crystal; system; method; remark; result
a C dangling bond (backed by three C, a C on a Si site of the top layer) with added NH2 near the interface of SiO2 on the polar faces of 4H-SiC (model 4); 1.1 Å into the 4H-SiC from interface 1, the Si face, (0001), of 4H-SiC against SiO2; HISS; "one site in one model; a lower structure may be missing; the defect moves or rebonds away from this site; its depth differs with its charge; the same calculation in HSE06 missed its lab check"; +1/0 CTL referenced to the 4H-SiC VBM 0.99 eV
a Si dangling bond (backed by three C) with added SH near the interface of Al2O3 on 4H-SiC(0001); 0.9 Å into the 4H-SiC from interface 1, the Si face, (0001), of 4H-SiC against Al2O3; HISS; "one site in one model; a metastable level in HSE06; a lower structure may be missing; the passivant also bonds to other atoms; the passivant doesn't stay bonded at the defect; the defect moves or rebonds away from this site; its depth differs with its charge; the same calculation in HSE06 missed its lab check"; +2/+1 CTL referenced to the 4H-SiC VBM 1.03 eV